Within rev-vdW-DF2, CHCCHCCCHCO adsorbed on the Ru(10-11) surface is found to have a shortest adsorbate-to-substrate C–Ru bond distance of 2.03 Å, a shortest adsorbate-to-substrate O–Ru bond distance of 2.09 Å, a maximum C-C bond length within the adsorbate of 1.45 Å and an adsorbate C–O bond length of 1.31 Å.